## WO3 (P-421m), Ir substituting for W, 1 in 8
PBEsol results
remark: doubtful: the moment doesn't fit the electron count, so bands are partly filled on this k-mesh
total spin moment m<sub>s</sub> of the cell: 2.333 μ_B
maximum local spin moment: 0.738 μ_B

## potassium manganese trichloride (P2<sub>1</sub>/m), neutral vacancy on the K sublattice, 30-atom cell
r²SCAN+rVV10 results
remark: not the ground state
total spin moment m<sub>s</sub> of the cell: 29 μ_B
maximum local spin moment: 4.382 μ_B

## Cu<sub>4</sub>In<sub>3</sub>AlO<sub>8</sub> (C2/m), neutral interstitial O, 32-atom cell
GAM results
total spin moment m<sub>s</sub> of the cell: 2 μ_B
maximum local spin moment: 0.471 μ_B

## ZnN<sub>6</sub> (P1), substitutional Ni on the Zn site, 1 in 4
LDA results
total spin moment m<sub>s</sub> of the cell: 2 μ_B
maximum local spin moment: 1.369 μ_B